Calculated properties

1. Hf2ZnGa [Amm2]: HSE06 calculated band-gap energy 0.00 eV